First-principles data

- CsBiSTe in R3m, neutral Te vacancy, 28-atom cell, from the pure elements: DFT-HSE06 (remark: doubtful: it includes the strain energy of another functional's geometry) formation enthalpy 1.74 eV
- MnFe$_{4}$CoNi$_{2}$ in P2/m, neutral Mn-on-Ni antisite defect (MnNi), 32-atom simulation cell: vdW-DF2 (remark: doubtful) electronic DOS in a window of about ±0.4 eV centered on the Fermi energy 1.282 states/eV per atom, DOS spin polarization near E$_{F}$ 1.10 %, total magnetic moment per cell 27.75 μB, largest atomic spin magnetic moment 2.071 μB
- Nb4InGaB2 in P-6m2, Pb substituting for In, 1 in 4: DFT-r2SCAN electronic DOS in a window of about ±0.4 eV centered on the Fermi energy 0.325 states/eV per atom
- SnPt$_{3}$S$_{8}$, neutral Pt-on-S antisite defect (PtS) (site 1 of 4) in a sheet, 36-atom simulation cell: DFT-r2SCAN calculated largest energy gap near the Fermi level 1.697 eV, calculated ε(lowest unoccupied) − ε(highest occupied) 1.697 eV
- Co3PdNi in R3m: DFT-r2SCAN E$_{form}$ 0.06 eV/atom
- Y$_{2}$PdAs$_{2}$ in P6$_{3}$mc, Ni substituting for Pd (NiPd), substituted fraction x = 1/8: DFT-r2SCAN unit cell dimension a 4.233 Å, unit-cell edge length c 14.10 Å, mean distance between the dopant and its 3 nearest neighbours 2.325 Å, change in cell volume per atom -0.716 %
- Co$_{6}$Mg$_{3}$AlSi$_{2}$ in Immm: WC (remark: doubtful: it includes the strain energy of another functional's geometry) E$_{mix}$ (ref. Co$_{2}$MgSi and Co$_{2}$MgAl, both Fm-3m) -21.62 meV atom⁻¹
- Pd$_{12}$Ag$_{3}$Ge in P4/mmm, neutral Ge-on-Pd antisite defect (GePd) (site 1 of 5), 32-atom simulation cell: r2SCAN+SOC electronic DOS in a window of about ±0.4 eV centered on the Fermi energy 0.753 states/eV per atom
- CuTaO$_{3}$ in C2/m, S substituting for O (SO) (next to 1 Cu and 2 Ta), 4.17% S doping: DFT-HSE06 unit cell dimension a 9.678 Å, lattice constant b 8.525 Å, unit-cell edge length c 6.995 Å, mean distance between the dopant and its 3 nearest neighbours 2.362 Å, change in cell volume per atom 2.011 %
- Ti$_{6}$InSb$_{2}$ in P-62m: MACE-MPA-0 (machine-learned potential) softest optical mode frequency at q = 0 (negative if unstable) 63.96 cm^-1
- GaSnBi in I4mm, (110)-oriented surface, 12.2-Å-thick slab: DFT-HSE06 (remark: doubtful) electronic DOS in a window of about ±0.2 eV centered on the Fermi energy 0.361 states/eV per atom
- C15 PuPt$_{2}$, neutral Pu-on-Pt antisite defect (PuPt), 24-atom simulation cell: DFT-PBEsol average outward displacement of the defect's nearest neighbors 0.013 Å, largest host-atom relaxation distance 0.129 Å
- Sc2AsTe in R-3m, Cl substituting for Te, 1 in 7: MS-PBEl electronic DOS in a window of about ±0.4 eV centered on the Fermi energy 0.449 states/eV per atom
- Ti$_{3}$TaW$_{4}$ in Cmm2, (100)-oriented surface, 7.9-Å-thick slab: r2SCAN+SOC (remark: doubtful: it includes the strain energy of another functional's geometry) γ$_{surf}$ 2.94 J m-2
- YbSn3 in Pm-3m: DFT-PBEsol E$_{form}$ -0.55 eV/atom [measured: formation enthalpy = -42.1 kcal/mol (AuCu3 type)]
- NbCrMo in Imma: optB88-vdW (remark: doubtful: it includes the strain energy of another functional's geometry) E$_{form}$ 0.07 eV/atom
- Sc$_{2}$N, (001) slab, approx. thickness 7 Å, Al instead of the outermost Sc: DFT-HSE06 calculated energy gap 0.00 eV
- titanium(I) fluoride (TiF) in R-3m, 2D sheet, 2-layer: r2SCAN+D3(BJ) average nearest-neighbor distance 2.093 Å, thickness between the outermost atoms 11.47 Å, average interlayer spacing 6.884 Å
- LaPdPb in P-62m, (10-10) surface, 6.7 Å film: r2SCAN+rVV10 γ$_{surf}$ 1.25 J m-2
- Ta$_{7}$V$_{6}$ in R-3m: DFT-PBEsol electronic DOS in a window of about ±0.4 eV centered on the Fermi energy 1.017 states/eV per atom, VRH shear modulus G 53.98 GPa, VRH Young's modulus 149.2 GPa, elastic stiffness c11 280.1 GPa, elastic stiffness c12 175.7 GPa, elastic stiffness c13 172.2 GPa
- ZnGaSnSb$_{3}$ in Imm2, neutral vacancy on the Sb sublattice (VSb) (next to 2 Sn and 2 Zn), 30-atom simulation cell: DFT-HSE06 electronic DOS in a window of about ±0.4 eV centered on the Fermi energy 0.151 states/eV per atom
- Nb$_{2}$CrFe$_{3}$ in R-3m: DFT-PBEsol unit cell dimension a 4.819 Å, unit-cell edge length c 11.25 Å
- In5Al3Sb8 in Cm: DFT-HSE06 calculated largest energy gap near the Fermi level 0.744 eV, calculated ε(lowest unoccupied) − ε(highest occupied) 0.744 eV
- La2Al4SnSi3 in Amm2: DFT-r2SCAN cell volume per atom 20.7 Å3/atom